Calculated properties

orthorhombic Ba₃Cu₂Ga₉ in Immm, no. 71 by r2SCAN meta-GGA -> reflectivity at 450 nm 62 %, reflectivity at 550 nm 61 %, reflectivity at 633 nm 61 %, reflectivity at 650 nm 60 %
Tm2Ni2In in Cmmm by r2SCAN meta-GGA -> reflectivity at 450 nm 49 %, reflectivity at 550 nm 52 %, reflectivity at 633 nm 59 %, reflectivity at 650 nm 59 %